Simulation summary

bare wz-ZnO(10-10), reaction Zn* + CH3COOH(g) → Zn(CH3COO)* + H* (on O) at a top Zn atom (originally bonded to 3 O), in-plane supercell area: 1.34 nm2 | HSE06-D3(BJ)//r2SCAN+rVV10 (remark: not checked against measurements) | energy change on ligand uptake: -2.33 eV